{"formula": "AgFeMn2O6", "sg": "R3", "xc": "GGA-PBEsol", "ΔHf [eV per atom]": -1.3}
{"formula": "Ge1 V5 W3", "sg": "Fmm2, No. 42", "xc": "GGA-PBE", "volume per atom [Å³/atom]": 14}